{"compound": "orthorhombic Sr9Cr5O18", "space_group": "Cmc21", "method": "r2SCAN+U", "energy above hull [meV/atom]": 0.0, "density [g/cm³]": 5.06}